1. ordered Mg$_{0.2}$Cd$_{0.2}$Zn$_{0.6}$S$_{0.2}$Se$_{0.8}$ in Cm: r2SCAN electron effective mass m* 0.15 m₀
2. Cd2Hg2SeTe3 in P3m1: PBEsol (remark: doubtful) average lattice thermal conductivity at 300 K 1.339 W/m-K, κ$_{ph}$ ∥ c at 300 K 1.247 W/m-K, mean κ$_{lat}$ of the monoisotopic crystal at T = 300 K 1.347 W/m-K
3. Y$_{3}$PdAg$_{2}$ in P4/mmm: r2SCAN ab-plane electron-phonon resistivity at 300 K 19.61 μΩ cm, e-ph resistivity at 300 K (I ∥ c) 22.50 μΩ cm, electron-phonon mass enhancement parameter λ 0.436, mean free path l$_{e}$ of conduction electrons at 300 K 5.768 nm
4. B3 beryllium telluride, uniaxially strained by +1% along [001], zero transverse strain: HSE06 calculated bandgap 2.69 eV; vs observed: unstrained BeTe (zinc blende, F-43m): band gap = 2.8 eV (300 K, indirect, optical reflection)